DFT results

compound, space group, system, method, remark, VBM depth below vacuum [eV]
YScO3, P63/mmc, "(10-12) surface, ending in half a plane of O over ScO, from the bulk band edges", DFT-r2SCAN, -, 6.29
Ca2Pt3O8(20-25) surface, R-3m, "Ca termination above O, from the bulk band edges", DFT-r2SCAN, -, 4.93
hexagonal GdInO3(10-10) surface, -, "O termination above GdInO, O and GdInO3, from the bulk band edges", DFT-HSE06, -, 6.11
EuCuTeF(100) surface, P4/nmm, "EuCuTeF termination above EuCuTeF, from the bulk band edges", DFT-r2SCAN, -, 2.78
Na2Pd3O4(013) surface, Immm, "NaO termination above Pd, from the bulk band edges", DFT-r2SCAN, -, 3.84
LaBN2(010) surface, P-1, "N termination above B, from the bulk band edges", DFT-HSE06, -, 5.57
SrPO3F(102) surface, P2_1/c, "F (out of SrPO2F) termination above SrPO2 (out of SrPO2F) and O, from the bulk band edges", DFT-r2SCAN, -, 7.26
Na2LiBe2F7, P-421m, "(110) surface, ending in Na over 2 F, from the bulk band edges", DFT-r2SCAN, -, 8.82
CuAu-ordered InGaP2, P-4m2, "(001) surface, ending in half a plane of Ga over P, from the bulk band edges", DFT-HSE06, -, 5.33
Cu2ZnGeSe2S2(111) surface, Fmm2, "half a plane of Zn termination above Se, from the bulk band edges", DFT-r2SCAN, -, 4.74
Ba2LaAlTe5, Cmc21, "(100) surface, ending in half a plane of Ba2LaAlTe5 over Ba2LaAlTe5, from the bulk band edges", DFT-HSE06, -, 4.88
Ge(SO3)2(10-1) surface, P2_1/c, "O termination above O, from the bulk band edges", DFT-r2SCAN, -, 8.78
Gd2(C3H2O6)3·6H2O(01-12) surface, R32, "O (out of HO) termination above C, H (out of HO) and CHO, from the bulk band edges", DFT-HSE06, -, 8.19
SrY2O4(100) surface, Cmcm, "SrY2O4 termination above SrY2O4, from the bulk band edges", DFT-r2SCAN, -, 5.50
InVF4, C2/c, "(31-1) surface, ending in F over F and F, from the bulk band edges", DFT-HSE06, -, 5.44
HoWB4(211) surface, Pbam, "HoWB4 termination above HoWB4, from the bulk band edges", DFT-r2SCAN, 4f levels left out, 4.34